First-principles data

compound & symmetry & theory & result \\
\hline
SrCo(SO4)2 & R-3 & r2SCAN+U & per-atom electron population of the occupied Co(3d) states 7.2; occupied Co 3d band centre relative to the VBM -2.16 eV; per-atom electron population of the occupied S(3p) states 1.2; occupied S 3p band centre relative to the VBM -6.73 eV; per-atom electron population of the occupied O(2p) states 4.9; occupied O 2p band centre relative to the VBM -3.49 eV \\
Sr2CuGaO3S & P4/nmm, no. 129 & r²SCAN & B/G ratio 1.77; longitudinal speed of sound 5.76 km s⁻¹; transverse elastic wave velocity vt 3.27 km s⁻¹; mean sound velocity vm 3.63 km s⁻¹; Debye temperature θD 442 K; κ_min 1.1 W m-1 K-1 \\
Ta4GaGeC2 & P-6m2, no. 187 & r²SCAN & C_abs/V of a small sphere in water (400–700 nm) 14 μm²/μm³; C_abs/V of a small sphere in water (700–1350 nm) 5.0 μm²/μm³ \\
Zr3PtS (zirconium platinum sulfide) & Cmcm, no. 63 & r²SCAN & C_abs/V of a small sphere in water (400–700 nm) 18 μm²/μm³; C_abs/V of a small sphere in water (700–1350 nm) 4.4 μm²/μm³ \\
Mg-Hf-Zn compound MgHfZn4 & P6/mmm, no. 191 & r²SCAN & dip position in the reflection spectrum 450 nm; reflectance at the dip minimum 47 % \\
Hf3CuC (hafnium copper carbide) & Cmcm, no. 63 & r²SCAN & spectral reflectance R(λ) at 450 nm 36 %; spectral reflectance R(λ) at 550 nm 51 %; spectral reflectance R(λ) at 633 nm 57 %; spectral reflectance R(λ) at 650 nm 57 % \\
Sr-Au-Zn compound SrAu9Zn3 & C2/m, no. 12 & r²SCAN & orbital-resolved DOS at EF for Sr 4d (eV⁻¹ per Sr atom) 0.38; orbital-resolved DOS at EF for Au 5d (eV⁻¹ per Au atom) 0.074; orbital-resolved DOS at EF for Zn 3d (eV⁻¹ per Zn atom) 0.007 \\
C16H6F10N2 & P-1, no. 2 & r2SCAN+rVV10 & mean Bader effective charge QB of C 0.55 e; mean Bader effective charge QB of H 0.07 e; mean Bader effective charge QB of N -1.25 e; mean Bader effective charge QB of F -0.67 e \\
SrMg2ZnF8 (strontium magnesium zinc fluoride) & Cmmm, no. 65 & r²SCAN & c-axis electron effective mass 0.54 m₀; electron effective mass along [100] 0.55 m₀; electron effective mass along [010] 0.57 m₀ \\
Hf8Bi & I4/mmm & r²SCAN & DOS at EF with SOC 0.81 per eV per atom \\
Zn2I3Br & Pmm2, no. 25 & HSE & calculated minimum direct band gap 3.32 eV; calculated electronic band gap Eg with SOC included 3.04 eV; calculated Eg^dir (with SOC) 3.04 eV \\
Ru6Cu3Sb8 (ruthenium copper antimonide) & P-3m1, no. 164 & r²SCAN & EFG tensor eigenvalue Vzz for Cu -5.37 ×10²¹ V/m²; EFG asymmetry parameter η at the Cu site 0.29; magnitude of CQ(Cu) 28.6 MHz; highest NQR transition frequency for Cu 14.5 MHz \\
Ti-Al-Sn compound Ti12Al3Sn & Pmmm, no. 47 & r²SCAN & abs(m_spin) on Ti (SOC) 0.79 μB; total spin moment (SOC included) 14.05 μB per formula unit \\
LiCu2UCl8 (lithium copper uranium chloride) & P-1, no. 2 & r2SCAN+U & saturation magnetization 0.039 T \\
La-In-Bi compound La2In5Bi5 & C2/m, no. 12 & r2SCAN+rVV10 & ε2^inter(0.5 eV) 115; ε2^inter(0.75 eV) 80; ε2^inter(1 eV) 52; ε2^inter(1.25 eV) 38; ε2^inter(1.5 eV) 31; ε2^inter(2 eV) 25 \\
Zr-Zn-Sn compound Zr4ZnSn & P4/mcc, no. 124 & r²SCAN & density of states at the Fermi energy 0.97 per eV per atom \\